First-principles data

Hf3MoC4 (space group #166) by r2SCAN => ρ 11.88 g cm⁻³, decomposition energy (negative if stable) 64 meV atom⁻¹, E_coh 7.70 eV/atom, total DOS at the Fermi energy 0.21 per eV per atom
CuZn2AlS4 (space group I-4) by r2SCAN => ρ 3.83 g cm⁻³, E_coh 3.74 eV/atom
matlockite-type SrIF by r2SCAN+rVV10 => ρ 4.90 g cm⁻³, decomposition energy (negative if stable) -61 meV atom⁻¹, E_coh 4.60 eV/atom
ScGe (space group Pnma) by r2SCAN => ρ 5.13 g cm⁻³, decomposition energy (negative if stable) 13 meV atom⁻¹, E_coh 4.84 eV/atom, total DOS at the Fermi energy 0.42 per eV per atom
VRh (space group #65) by r2SCAN => ρ 9.51 g cm⁻³, decomposition energy (negative if stable) -43 meV atom⁻¹, E_coh 5.50 eV/atom, total DOS at the Fermi energy 0.46 per eV per atom
Ho3AlC3 (space group #156) by r2SCAN+D4 => ρ 7.30 g cm⁻³, decomposition energy (negative if stable) 391 meV atom⁻¹, total DOS at the Fermi energy 0.63 per eV per atom
YSb3Se6 (space group P21/m) by r2SCAN+rVV10 => ρ 5.54 g cm⁻³, decomposition energy (negative if stable) 12 meV atom⁻¹, E_coh 3.63 eV/atom
Ag3In2(PO4)3 (space group #15) by r2SCAN+rVV10 => ρ 5.74 g cm⁻³, decomposition energy (negative if stable) -5 meV atom⁻¹, E_coh 4.87 eV/atom
GeW7S16 (space group #187) by HSE06+D3 => ρ 7.55 g cm⁻³, decomposition energy (negative if stable) 171 meV atom⁻¹
Li2TcCl6 (space group #148) by r2SCAN+rVV10 => ρ 2.84 g cm⁻³, decomposition energy (negative if stable) -40 meV atom⁻¹, E_coh 3.54 eV/atom
Co12Pt17 (space group #217) by r2SCAN => ρ 16.78 g cm⁻³, decomposition energy (negative if stable) 69 meV atom⁻¹, E_coh 5.36 eV/atom, total DOS at the Fermi energy 0.71 per eV per atom
Rh2TaGa (space group #225) by r2SCAN => ρ 12.73 g cm⁻³, decomposition energy (negative if stable) 125 meV atom⁻¹, E_coh 6.01 eV/atom, total DOS at the Fermi energy 0.93 per eV per atom
SrMgO2 (space group #62) by r2SCAN => ρ 4.52 g cm⁻³, decomposition energy (negative if stable) 87 meV atom⁻¹, E_coh 5.18 eV/atom
Bi2CoO6 (space group #150) by r2SCAN => ρ 8.55 g cm⁻³, decomposition energy (negative if stable) 24 meV atom⁻¹, E_coh 4.01 eV/atom, total DOS at the Fermi energy 0.40 per eV per atom
Sc4SbTe4 (space group #87) by r2SCAN+rVV10 => ρ 5.44 g cm⁻³, decomposition energy (negative if stable) 79 meV atom⁻¹, E_coh 4.60 eV/atom, total DOS at the Fermi energy 0.33 per eV per atom
DyRhBi (space group P-62m) by r2SCAN => ρ 11.88 g cm⁻³, decomposition energy (negative if stable) 21 meV atom⁻¹, total DOS at the Fermi energy 0.50 per eV per atom